Calculated properties

## triclinic Na$_{4}$MgZnSi$_{2}$O$_{8}$ (P1, #1)
DFT-r2SCAN results
calculated E$_{g}$: 4.19 eV

## Mg4CdO5 (Immm), (010) surface, 4.4 Å film
PBE+D3 results
ionization potential: 5.00 eV

## r-TiAl$_{2}$, (001) slab, slab thickness = 12.2 Å
DFT-PBE results
surface energy: 1.58 J m-2

## WMoSTe3 (P3m1), neutral W interstitial, 24-atom cell
DFT (LDA) results
calculated energy of the lowest unoccupied state relative to the highest occupied state: 0.000 eV

## K2Ga3 (I4/mmm), neutral K vacancy (16-fold site), 30-atom cell, K-rich
DFT-r2SCAN results
energy of formation: 0.72 eV

## trigonal ordered GaP$_{0.5}$As$_{0.5}$ (P3m1, #156)
DFT-PBEsol results
lattice parameter a: 3.909 Å
lattice parameter c: 6.448 Å
volumetric mass density: 4.775 g/cc
mean nearest-neighbour (NN) spacing: 2.382 Å
separation of the closest pair of atoms: 2.365 Å

## trigonal B$_{3}$N$_{2}$P (P3m1, #156), $\mathrm{Ge_{P}}$, 1 of 4 replaced
DFT-PBEsol results
ΔE$_{sub}$: 2.02 eV

## Mo3VS8 (Pmm2)
PBE+D3(BJ) results
heat of formation: -1.00 eV atom⁻¹